Formula & Functional & Remark & Result \\
\hline
oxygen on a monolayer of Ac on Th on Ac(111) at -4.8% strain & PET-MAD (a learned potential) & - & O adatom adsorption energy (1/4 ML) -6.28 eV; adsorption energy of oxygen on increasing the coverage from 1/4 to 1/2 ML -6.15 eV; adsorption energy of oxygen on increasing the coverage from 1/2 to 1 ML -6.06 eV; perpendicular O vibrational frequency at 1/4 ML 294 cm⁻¹ \\
(10$\bar{1}$2) grain boundary in Ru with a vacancy at the tight site in a 2-fold supercell & PET-MAD (a learned potential) & - & average segregation energy per defect -0.961 eV; grain-boundary energy γ$_{GB}$ 1.34 J/m2; volume expansion per unit boundary area 0.222 Å \\
As diffusion step at the (001) Si/SiO$_{2}$ boundary (structure B, path Si³⁺→O→Ge-substituted Si³⁺ site, across #6, Si-O-Si = 137°) & PET-MAD (a learned potential) & - & E$_{final}$ − E$_{initial}$ for the jump -0.643 eV; migration barrier height ΔE$_{m}$ 0.147 eV \\
atomic oxygen on the Ru monolayer supported on Re(0001) at a strain of +3% & PET-MAD (a learned potential) & - & O adatom adsorption energy (1/4 ML) -3.81 eV; adsorption energy of oxygen on increasing the coverage from 1/4 to 1/2 ML -3.45 eV; adsorption energy of oxygen on increasing the coverage from 1/2 to 1 ML -2.66 eV; perpendicular O vibrational frequency at 1/4 ML 462 cm⁻¹ \\
Si hopping along O-Si⁴⁺-O at a Si(001)/SiO2 interface, model A (around 19: Si-O-Si 144° and 155°) & PET-MAD (a learned potential) & - & formation energy referenced to the atom in crystalline Si 3.09 eV; E$_{final}$ − E$_{initial}$ for the jump 0.964 eV \\
a Σ3 twist (110) grain boundary in Mo with S for its tight atom & PET-MAD (a learned potential) & - & average segregation energy per defect -0.824 eV; grain-boundary energy γ$_{GB}$ 0.0267 J/m2; volume expansion per unit boundary area 0.669 Å \\
Li hopping along O-Si⁴⁺-O at a Si(001)/SiO2 interface, model B (around 30: Si-O-Si 153° and 157°) with charge +1 & HSE06 (CP2K, on relaxed structures) & - & E$_{final}$ − E$_{initial}$ for the jump -0.152 eV; migration barrier height ΔE$_{m}$ 0.255 eV \\
Cu Σ5(310) GB with interstitial C (site 1) and substitutional O (large-volume site) & PET-MAD (a learned potential) & - & average segregation energy per defect -0.6 eV; grain-boundary energy γ$_{GB}$ -0.00628 J/m2; volume expansion per unit boundary area 1.40 Å \\
insertion reaction of Al(NH$_{2}$) with the H$_{3}$C–SiH$_{3}$ σ bond & MP2 (Psi4) & - & insertion barrier height 150.81 kJ mol⁻¹; product energy relative to separated reactants -97.65 kJ mol⁻¹; triplet energy of the inserting species relative to its singlet 227.74 kJ mol⁻¹ \\
As-on-Ge substitutional defect with 6 Ti and 1 Ge neighbours in the amorphous Ti$_{0.50}$(Si,Ge)0.50 overlayer on Si$_{0.5}$Ge$_{0.5}$ (contact sample 9, site 8) & r²SCAN & - & volume expansion caused by the dopant 2.88 Å3; energy retained once the dopant has been removed 2e-05 eV; absolute residual volume change after dopant removal 0.55 Å3 \\
oxygen on a monolayer of Sc on Zr(0001) at -2% strain & r²SCAN (our DFT code, free layers: 2, k points: 12, layers: 4) & - & O adatom adsorption energy (1/4 ML) -6.36 eV; work function shift at 1/4 ML coverage -0.31 eV \\
oxygen on a monolayer of Pd on Au(111) & r²SCAN (VASP, four layers) & - & O adatom adsorption energy (1/4 ML) -1.51 eV; adsorption energy of oxygen on increasing the coverage from 1/4 to 1/2 ML -1.12 eV; adsorption energy of oxygen on increasing the coverage from 1/2 to 1 ML 0.198 eV \\
Σ5(310) grain boundary in molybdenum with oxygen segregated to interstitial site 3 & LDA (CP2K, unrelaxed, minimal basis) & - & area-specific resistance 0.657 fΩ m² \\
insertion reaction of AlH with the FH$_{2}$Si–PH$_{2}$ σ bond & r²SCAN (PySCF) & - & prereactive complex binding energy 68.87 kJ mol⁻¹; insertion barrier height -21.41 kJ mol⁻¹; product energy relative to separated reactants -150.92 kJ mol⁻¹ \\
nitrogen diffusion via the Si⁰–Si²⁺–O pathway at the -1.2% strained SiO$_{2}$/Si(001) interface (model B, entry 21, d(Si–Si) = 2.35 Å, ∠Si–O–Si = 142°) & HSE06 (CP2K, on relaxed structures) & - & E$_{final}$ − E$_{initial}$ for the jump 4.41 eV; migration barrier height ΔE$_{m}$ 4.82 eV \\
H hopping along Si⁰-Si²⁺-O at a Si(001)/SiO2 interface, model A (entry 20: Si-Si 2.36 Å, Si-O-Si 139°) with charge +1 & HSE06 (CP2K, on relaxed structures) & - & E$_{final}$ − E$_{initial}$ for the jump -0.145 eV; migration barrier height ΔE$_{m}$ 1.69 eV \\
Se diffusion via the O–Si⁴⁺–O path around site 16 (∠Si–O–Si = 140° and 162°) in Si(001)/SiO$_{2}$ interface model A at a strain of -8.0% & PET-MAD (a learned potential) & - & formation energy referenced to the atom in crystalline Si 2.90 eV; migration barrier height ΔE$_{m}$ 0.559 eV \\
HF attack on F$_{2}$(H$_{3}$SiO)Si–OCF$_{3}$ & B3LYP-D4 (Psi4, basis: jun-cc-pV(Q+d)Z) & - & activation energy E$_{a}$ 1.123 eV; ΔE$_{rxn}$ -0.401 eV \\
a Σ13(320) grain boundary in Cu & r²SCAN (our DFT code, on a learned potential's structure) & - & area-specific resistance 0.1254 fΩ m² \\
atomic oxygen on the Pt(111) surface following a 300 L O$_{2}$ exposure at 600 K & kinetic Monte Carlo on the mean of r²SCAN and BEEF-vdW & a saddle wasn't confirmed & coverage of adsorbed oxygen 0.042 ML \\
Ga-doped a-Ti$_{0.33}$(Si,Ge)0.67/Si$_{0.5}$Ge$_{0.5}$ contact (sample 2, dopant on Ge site 3 in plane 1, next to 1 Ti, 2 Ge and 1 Si) & a tunnelling model on r²SCAN (VASP, relaxed) & - & log10 of the specific contact resistivity in Ω·cm² -9.25 \\
a Σ13(134) grain boundary in Cu with S in hole 1 and C in hole 2 and O for its roomy atom & PET-MAD (a learned potential, grain ang: 16, relaxed ang: 12) & - & average segregation energy per defect -0.727 eV; grain-boundary energy γ$_{GB}$ -0.157 J/m2; volume expansion per unit boundary area 1.22 Å \\
oxygen adlayer on a W(ML)/W/Mo(110) stack subjected to +2% strain & the mean of r²SCAN and BEEF-vdW & - & O adatom adsorption energy (1/4 ML) -4.17 eV; work function shift at 1/4 ML coverage -0.07 eV; energy of interchanging the first and second layers of the O-covered surface 0.00 eV per atom \\
B_Si at the a-Hf$_{0.50}$Si$_{0.50}$/Si contact (plane 3, site 1, 4 Si neighbours, sample 2) & r²SCAN (VASP, relaxed, spin orbit: False) & - & segregation energy relative to the bulk -0.915 eV; Φ$_{Bn}$ shift 0.0686 eV; volume expansion caused by the dopant -8.92 Å3 \\
atomic oxygen on the Ag monolayer supported on Rh(111) at a strain of +0.7% & PET-MAD (a learned potential) & - & O adatom adsorption energy (1/4 ML) -1.05 eV; adsorption energy of oxygen on increasing the coverage from 1/4 to 1/2 ML 0.328 eV; adsorption energy of oxygen on increasing the coverage from 1/2 to 1 ML 1.49 eV; perpendicular O vibrational frequency at 1/4 ML 435 cm⁻¹ \\
oxygen on Sc(0001) at -2.5% strain & HSE06 (our DFT code) & - & O adatom adsorption energy (1/4 ML) -6.63 eV; adsorption energy of oxygen on increasing the coverage from 1/4 to 1/2 ML -6.72 eV; adsorption energy of oxygen on increasing the coverage from 1/2 to 1 ML -6.62 eV; work function shift at 1/4 ML coverage -0.21 eV \\
atomic oxygen on the Ir monolayer supported on Pt(111) at a strain of -0.5% & the mean of r²SCAN and BEEF-vdW & - & O adatom adsorption energy (1/4 ML) -2.15 eV; perpendicular O vibrational frequency at 1/4 ML 454 cm⁻¹; energy of interchanging the first and second layers of the O-covered surface 0.20 eV per atom \\
S for Si in plane 1 (site 2, with 1 Ti and 4 Si as neighbours) at a contact of amorphous Ti0.33Si0.67 on Si, sample 3 & r²SCAN & - & volume expansion caused by the dopant -2.34 Å3; energy retained once the dopant has been removed 0.0015 eV; absolute residual volume change after dopant removal 0.28 Å3 \\
atomic oxygen on the Zn monolayer supported on Pt(111) at a strain of -4.5% & PET-MAD (a learned potential) & - & O adatom adsorption energy (1/4 ML) -3.07 eV; adsorption energy of oxygen on increasing the coverage from 1/4 to 1/2 ML -2.48 eV; adsorption energy of oxygen on increasing the coverage from 1/2 to 1 ML -0.0805 eV; perpendicular O vibrational frequency at 1/4 ML 414 cm⁻¹ \\
Cu Σ11(113) grain boundary with C at interstitial sites 1 and 3 (3-fold supercell) & PET-MAD (a learned potential, grain ang: 18, relaxed ang: 14) & - & average segregation energy per defect -0.523 eV; grain-boundary energy γ$_{GB}$ -0.182 J/m2; volume expansion per unit boundary area 0.511 Å \\
(10$\bar{1}$1) GB in ruthenium decorated with O in void 1, in a supercell 2 times the size of the base cell & r²SCAN & - & average segregation energy per defect -0.848 eV; grain-boundary energy γ$_{GB}$ 0.0559 J/m2; volume expansion per unit boundary area 0.315 Å; area-specific resistance 0.577 fΩ m² \\
Sb_Si at the a-Ti$_{0.50}$Si$_{0.50}$/Si contact (plane 3, site 1, 4 Si neighbours, sample 17) & r²SCAN (VASP, relaxed) & - & segregation energy relative to the bulk -0.368 eV; Φ$_{Bn}$ shift -0.428 eV; volume expansion caused by the dopant 9.23 Å3 \\